Calculated properties

a 2-atom Al cluster on monolayer 1T-HfS2 (unreacted with the surface) was studied in r2SCAN+rVV10 (remark: this method missed its lab check), where its energy of the heaped or upright form relative to the flat-lying form equals 0.54 eV.
a 3-atom Pt cluster on θ-TaN(0001), with a full layer of NH in the places of the next N (unreacted with the surface) was studied in GGA-PBEsol (remark: the same calculation in r2SCAN+rVV10 missed its lab check; rests on an intact structure that is metastable against reacting with the surface; an idealized termination), where its energy of the heaped or upright form relative to the flat-lying form equals -1.30 eV.
Within rev-vdW-DF2, the Sb_n cluster (n = 3) on a clean wurtzite ZnO(10-10) slab (without surface reaction) (remark: the same calculation in r2SCAN+rVV10 missed its lab check) is found to have an energy of the heaped or upright form relative to the flat-lying form of 0.94 eV.
Within r2SCAN+rVV10, Au_2 on hydroxylated m-HfO2(-111) (2.3 terminal and 2.3 bridging OH groups per nm²) (without surface reaction) (remark: this method missed its lab check) is found to have an energy of the heaped or upright form relative to the flat-lying form of 0.68 eV.
Within GGA-PBEsol, a 5-atom aluminum nucleus on the surface of monolayer MoTe2 (without surface reaction) (remark: the same calculation in r2SCAN+rVV10 missed its lab check; the program warned about an electronic state) is found to have an energy of the heaped or upright form relative to the flat-lying form of -0.17 eV.
Within r2SCAN+rVV10, the clean TaC(100) surface with an adsorbed Re_4 cluster (without surface reaction) (remark: this method missed its lab check) is found to have an energy of the heaped or upright form relative to the flat-lying form of 3.38 eV.
a cluster of 2 W atoms on α-cristobalite SiO2(101) terminated by 2.4 OSi(CH3)3 and 2.4 OH groups per square nanometer (without surface reaction) was studied in HSE06+D3(BJ)//r2SCAN+rVV10 (remark: the same calculation in r2SCAN+rVV10 missed its lab check; may include a change of the surface itself; an atom lies within the surface; rests on an intact structure that is metastable against reacting with the surface), where its energy of the heaped or upright form relative to the flat-lying form equals -0.07 eV.
a 4-atom Cu cluster on TiN(111), with a full layer of NH in the places of the next N (unreacted with the surface) was studied in RPBE (remark: the same calculation in r2SCAN+rVV10 missed its lab check; another search's cluster is lower in this method; rests on an intact structure that is metastable against reacting with the surface; an idealized termination), where its energy of the heaped or upright form relative to the flat-lying form equals -1.96 eV.
a 2-atom iron cluster supported on β-Si3N4(10-10) bearing 4.5 NH2 and 4.5 NH per square nanometre (without surface reaction) was studied in HSE06+D3(BJ)//r2SCAN+rVV10 (remark: the same calculation in r2SCAN+rVV10 missed its lab check; may include a change of the surface itself; an atom lies within the surface; the program warned about an electronic state; the flat form isn't level), where its energy of the heaped or upright form relative to the flat-lying form equals 0.03 eV.
Within rev-vdW-DF2, Zn_5/H:Si(100)-(2×1), each dimer atom singly H-capped (without surface reaction) (remark: the same calculation in r2SCAN+rVV10 missed its lab check; another search's cluster is lower in this method) is found to have an energy of the heaped or upright form relative to the flat-lying form of -0.44 eV.
Within RPBE, a 5-atom Mn cluster on Ti(0001) (unreacted with the surface) (remark: the same calculation in r2SCAN+rVV10 missed its lab check; a larger cell may hold a lower, longer shape; the slab's magnetism may be an artefact; its magnetic state differs between methods) is found to have an energy of the heaped or upright form relative to the flat-lying form of 1.11 eV.
Ag cluster with 4 atoms on Rh(111) (without surface reaction) was studied in RPBE (remark: the same calculation in r2SCAN+rVV10 missed its lab check), where its energy of the heaped or upright form relative to the flat-lying form equals 0.51 eV.